Calculated properties

amorphous SiO2 with a methylated surface, used as a model of SiOCH, having 2.8 Si-CH3 and 1.4 OH per square nanometer, reaction OH* + BuSH → SBu* + H2O (BuSH = butanethiol), 1.45 nm² of surface per supercell by r²SCAN+rVV10 (remark: one patch of a glass that a learned potential made; the slab may have a lower form) => d(Si–S) of the new bond in the product 2.09 angstrom